First-principles data

Calculations on the (110) facet of intermetallic CaAg<sub>2</sub>In in #225 (thickness t = 7.3 Å) with DFT (PBEsol) yield a calculated band gap of 0.00 eV.
With DFT (PBEsol), we obtain for the (100) facet of intermetallic Mg<sub>2</sub>ScZn in #139 (thickness t = 11.3 Å) a surface energy of 1.17 J/m².